TASK predicts that a Ga vacancy decorated with 2 H atoms near the Al2O3/GaN(0001) interface (depth 3.4 Å in the GaN, Ga-polar (0001) face against Al2O3, interface 1) (remark: one site in one model; includes a wider rearrangement of the stack; an unsure charge correction; the same calculation in HSE06 missed its lab check) has a defect transition level (+5/+3) above E_V of GaN of 0.02 eV.

r2SCAN meta-GGA predicts that a •N≡Si2Ga dangling bond with an added F, near the interface of Si3N4 on polar-face GaN (interface 1, GaN (0001) (Ga face)/amorphous Si3N4, d = 1.1 Å into the Si3N4) (remark: one site in one model; one charge is only metastable; the glass itself may hold the carrier; a lower structure may be missing; a nearby site is lower; a lower state of another sort isn't counted; the defect moves or rebonds away from this site; the carrier is trapped on other atoms nearby; the same calculation in HSE06 missed its lab check) has a defect transition level (+1/0) above E_V of GaN of -0.12 eV.